HSE06 hybrid DFT predicts that a boron monovacancy complexed with hydrogen at an interstitial site (V_B–H_i) in h-BN (space group No. 194) (at the measured lattice, charge 0, spin 1, about C2v symmetry, nucleus: B with 3 N at 1.40 to 1.45 Å, 1.4 Å from the atom with the most spin, mean of 2 alike, the lower in isotropic coupling's size of 2 such) (remark: in a test radical the isotropic part was over 25% off the all-electron value) has a ¹¹B isotropic HFCC of -6.45 MHz and a ¹¹B anisotropic hyperfine constant b (A∥ = a + 2b) of 3.45 MHz.
DD-PBE0 on HSE06 geometries predicts that B on Si's site next to interstitial H in α-quartz SiO2 (space group P3221) (charge -1, spin 1/2, about C1 symmetry, nucleus: B with 4 O at 1.46 to 1.47 Å, part of the defect, 2.69 Å from the atom with the most spin) (remark: this charge is never the stable one) has a ¹¹B isotropic HFCC of -0.88 MHz, a ¹¹B anisotropic hyperfine constant b (A∥ = a + 2b) of 1.12 MHz, a nuclear quadrupole coupling constant of ¹¹B of 0.14 MHz and a spin density integrated over the atom's Voronoi cell of 0.000 electrons.